Crystal, Symmetry, System, Theory, Remark, Result, experimental value
ScInGaN3, Imm2, +2.4% biaxial strain in the (001) plane, optB88-vdW, -, cell volume per atom 14.5 Å³ per atom, -
NaLaZr2O6, P4/mmm, under 12 GPa, DFT (PBE), -, ΔV/V_0 -6.465 %, -
Cs2BaSi4, Ima2, -, DFT (PBEsol), doubtful: it includes the strain energy of another functional's geometry, enthalpy of formation -0.21 eV/atom, -
Ba3TaTi2O9, Cmmm, -, DFT (PBEsol), -, bulk modulus B_0 178 GPa, -
CrFeNi2, Pmmm, "ε_biax = +1.6% in the (001) plane, all other strains zero", DFT (PBE), -, DOS within ~0.4 eV of E_F 1.067 states/eV per atom; maximum site-projected spin moment 2.600 μ_B; energy difference ΔE with respect to the unstrained lattice 7.205 meV atom⁻¹; average in-plane stress (tensile positive) 6.634 GPa, -
rocksalt HfN, -, -, r2SCAN meta-GGA, without LO-TO splitting, highest phonon wavenumber at q = 0 (without LO–TO splitting) 500 cm-1, -
InAlN2, R3m, -0.8% uniaxial strain along [0001], PBE+D3, -, theoretical band gap 0.59 eV, "Al0.5In0.5N (alloy, wurtzite, P63mc): optical gap 2.56 eV (film, sputtered on sapphire, degenerate n-type 10^20-10^21 cm-3, Burstein-Moss shifted)"
InNbO2, R-3m, -, PET-OMAD-S (machine-learned potential), -, cell volume per atom 14.8 Å³ per atom, -
PtAgCu2, R-3m, -0.8% strain applied along the [0001] axis, PET-OMAD-S (machine-learned potential), -, energy difference ΔE with respect to the unstrained lattice 0.555 meV atom⁻¹; uniaxial stress σ (positive in tension) -1.589 GPa, -
AgAlHf2O6, P4/mmm, -, MACE-MPA-0 (machine-learned potential), without LO-TO splitting, highest phonon wavenumber at q = 0 (without LO–TO splitting) 802 cm-1, -
CdI2-type MgCl2, -, "biaxial ε_∥ = +1%, (0001) plane", DFT-LDA, -, hole effective mass (harmonic mean over directions) 1.020 m0; energy difference ΔE with respect to the unstrained lattice 0.920 meV atom⁻¹; average in-plane stress (tensile positive) 0.885 GPa, -
PtAsCu6, Fm-3m, -, PET-OMat-S (machine-learned potential), -, cell volume per atom 13.0 Å³ per atom, -
CdZn3S2Te2, Cmm2, +1% strain applied along the [001] axis, r2SCAN meta-GGA, -, cell volume per atom 25.3 Å³ per atom, -
TaPF, P3m1, -1% strain applied along the [1-100] axis, PBE+D3(BJ), -, cell volume per atom 16.4 Å³ per atom, -
SnMo3Se8, Imm2, -, rev-vdW-DF2, -, cell volume per atom 22.7 Å³ per atom, -
TiMo, Cmmm, -, DFT (PBEsol), -, DOS within ~0.2 eV of E_F 1.073 states/eV per atom, -